Computed values

| compound | space group | system | expt. | method | computed band gap Eg [eV] |
|---|---|---|---|---|---|
| Rb2NiCl5 | I4mm | - | - | DFT (PBEsol) | 0.40 |
| Ag4Pt5 | I4/mmm | (110)-oriented surface, film thickness 12.0 Å | - | HSE06 hybrid DFT | 0.00 |
| SrBa | - | thin film exposing the (10-10) face, approximately 11 Å thick | - | rMS-RPBEl | 0.00 |
| MgBa | - | thin film exposing the (101) face, approximately 12 Å thick | - | HSE06 hybrid DFT | 0.00 |
| GaNaSi | P6_3/mmc | (11-20)-oriented surface, film thickness 6.1 Å | - | r2SCAN meta-GGA | 0.00 |
| ZrMgN2 | - | thin film exposing the (001) face, film thickness ca. 11 Å, Miller–Bravais indices {11-20} in the hexagonal parent, Cd substitution at the outermost Mg positions | - | HSEsol | 2.27 |
| InAgAuY | Imm2 | - | - | rev-vdW-DF2 | 0.00 |
| Zn3La2Mg3 | R3m | (11-20)-oriented surface, film thickness 7.5 Å | - | DFT (PBEsol) | 0.00 |
| Co2WSi2 | I4/mmm | - | - | HSE06 hybrid DFT | 0.00 |
| CdZnS2 | Pmn21 | (110) surface, 6.8 Å film | - | rev-vdW-DF2 | 1.90 |
| InIr2Nb2 | P4/mbm | - | - | HSE06 hybrid DFT | 0.00 |
| InCsBr3 | R-3 | (10-10)-oriented surface, film thickness 4.7 Å | - | DFT (PBEsol) | 1.82 |
| La2OS2 | Cmc2_1 | (010)-oriented surface, film thickness 22.9 Å | - | DFT-LDA | 1.77 |
| TaSe2 (tantalum(IV) selenide) | Cmce | 2D sheet, thickness of 3 layers | bulk TaSe2 (phase not stated): band gap 0 eV (a metal, no gap) | HSE06+D3(BJ) | 0.00 |
| MnNaRb2F6 | - | thin film exposing the (100) face, ~12 Å thick, outermost F replaced by Cl | - | HSE06 hybrid DFT | 2.20 |
| RhLiRb2Br6 | P-3m1 | (10-10)-oriented surface, film thickness 12.6 Å | - | HSE06 hybrid DFT | 3.12 |
| Mg3ZnO4 | Cm | (010) surface, 8.2 Å film | - | r2SCAN meta-GGA | 3.09 |
| KO (dipotassium peroxide) | Cmce | (110)-oriented surface, film thickness 7.2 Å | - | HSE06 hybrid DFT | 2.39 |
| Al3Co | P-3m1 | - | - | DFT (PBEsol) | 0.00 |
| PtY2Si | - | thin film exposing the (001) face, ~7 Å thick, indexed on the ordered crystal's axes, outermost Y replaced by La | - | HSEsol+SOC | 0.00 |
| WMoBa3O9 | R3c | - | - | HSE06 hybrid DFT | 4.58 |
| BaCrO4 (barium chromate(VI)) | I4_1/amd | (100)-oriented surface, film thickness 7.8 Å | bulk BaCrO4 (Pnma): band gap 2.63 eV | r2SCAN meta-GGA | 2.82 |
| Al5Ni3PtRu | P4mm | - | - | HSE12 | 0.00 |
| AlAu4Ag4 | Cm | - | - | r2SCAN+SOC | 0.00 |